DFT results

[vdW-DF3-opt2] Pd3Nb6S16Br2 (P1), far pair: N(E) within ~0.4 eV of EF = 0.228 states/eV per atom
[optB88-vdW] Pd3NiGe4 (Pm): N(E) within ~0.4 eV of EF = 0.319 states/eV per atom
[rev-vdW-DF2] Ta2Zn3Al3 (Pmmm): N(E) within ~0.4 eV of EF = 0.335 states/eV per atom
[DFT-PBEsol] Pd2Si (palladium silicide) (P-62m), substitutional aluminum impurity at the palladium site (Al_Pd) (11-fold site), 5.56% Al: N(E) within ~0.4 eV of EF = 0.191 states/eV per atom
[DFT (LDA)] TaW2Al (Immm): N(E) within ~0.4 eV of EF = 0.918 states/eV per atom
[DFT (LDA)] Sc3Si2 (P4/mbm), substitutional arsenic impurity at the silicon site (As_Si), 1 in 12: N(E) within ~0.4 eV of EF = 0.914 states/eV per atom
[BEEF-vdW] TaGeTe4, substitutional bismuth impurity at the germanium site (Bi_Ge) in a sheet, 1 in 6 (remark: doubtful: the cells may differ in a second way, such as a distortion that only some of them made, so their differences needn't come from the stated change): N(E) within ~0.4 eV of EF = 0.345 states/eV per atom
[DFT-r2SCAN] Nb3Mo4 (R3m), neutral molybdenum vacancy (V_Mo) (next to 7 Mo and 7 Nb), 28-atom cell: N(E) within ~0.4 eV of EF = 0.756 states/eV per atom
[r2SCAN+SOC] ZrNi4P2 (P42/mnm), substitutional tungsten impurity at the zirconium site (W_Zr), 1 in 4: N(E) within ~0.4 eV of EF = 0.665 states/eV per atom
[vdW-DF3-opt1] MoPt6Pd (P4/mmm), Cu substituting for Pt (next to 4 Pd and 8 Pt), 1 in 24: N(E) within ~0.4 eV of EF = 0.997 states/eV per atom
[DFT-r2SCAN] epsilon-FeSi-type nickel monosilicide, substitutional bismuth impurity at the nickel site (Bi_Ni), 1 in 16 (remark: doubtful: the average over energy may be far from the value at the Fermi level itself, and can even change the other way): N(E) within ~0.4 eV of EF = 0.364 states/eV per atom
[DFT (LDA)] LiBa5Nb4O15 (R-3m), neutral barium vacancy (V_Ba) (site 1 of 3), 25-atom cell: N(E) within ~0.4 eV of EF = 0.434 states/eV per atom
[DFT-HSE06] Ag8Sn (I4/mmm) (remark: doubtful): N(E) within ~0.4 eV of EF = 0.221 states/eV per atom
[r2SCAN+SOC] Y2PtAg (P4/mmm), neutral Ag-on-Y antisite, 32-atom cell: N(E) within ~0.4 eV of EF = 0.600 states/eV per atom
[DFT (LDA)] MnNi2Al4 (R-3m), substitutional copper impurity at the nickel site (Cu_Ni), 1 in 8: N(E) within ~0.4 eV of EF = 0.594 states/eV per atom, spin polarisation near the Fermi level = -46.43 %, net spin magnetisation per cell = 5.243 μB, max. atomic spin moment ms = 1.391 μB
[LDA (VWN)] L10 AuCu (P4/mmm), substitutional silver impurity at the gold site (Ag_Au), 6.25% Ag: N(E) within ~0.4 eV of EF = 0.281 states/eV per atom